First-principles data

Task: estimate the vdW-DF2 result for SiSe3 [P21/m].
Answer: E_f 0.00 eV/atom

Task: estimate the LDA result for Ba2IrC6 [Fm-3m] (remark: doubtful: it includes the strain energy of another functional's geometry).
Answer: E_f 1.50 eV/atom

Task: estimate the MACE-MPA-0 (machine-learned potential) result for Ti3TaC3 [Cmcm].
Answer: E_f -0.79 eV/atom

Q: What does PET-OMat-S (machine-learned potential) give for Co3AgPd2Sb6 [R-3]?
A: The E_f is -0.20 eV/atom.

Task: estimate the r2SCAN result for Li2MgSiS2Te2 [C2].
Answer: E_f -1.02 eV/atom

Task: estimate the r2SCAN result for CaLaAu2Pb2 [P-3m1].
Answer: E_f -0.72 eV/atom

Task: estimate the PET-MAD-S 1.6 (machine-learned potential) result for Cu2CdSnS4 [Pmm2].
Answer: E_f -0.51 eV/atom

Q: What does SCAN give for NiCuAl4 [P3m1] (remark: doubtful: it includes the strain energy of another functional's geometry)?
A: The E_f is -0.22 eV/atom.

Q: What does r2SCAN give for WNi8 [I4/mmm]?
A: The E_f is -0.01 eV/atom.

Task: estimate the PBEsol result for Ag4InSn2Sb [Pmm2].
Answer: E_f 0.02 eV/atom

Task: estimate the HSE06 result for Ag2CuNTe4 [P-42c] (remark: doubtful: it includes the strain energy of another functional's geometry).
Answer: E_f 0.32 eV/atom

Task: estimate the rVV10 result for C18H12ClN3O3 [P-1] (remark: doubtful: the cell isn't fully relaxed).
Answer: E_f -0.17 eV/atom

Task: estimate the r2SCAN result for antiperovskite Sr3SnO [Pm-3m].
Answer: E_f -1.71 eV/atom

Task: estimate the PBEsol result for BaPbCo2O6 [P-6m2] (ferromagnetic configuration).
Answer: E_f -1.50 eV/atom

Task: estimate the r2SCAN result for InB2N2P [P3m1].
Answer: E_f -0.06 eV/atom

Q: What does PBEsol give for CaScAuSe3 [P21/m]?
A: The E_f is -1.37 eV/atom.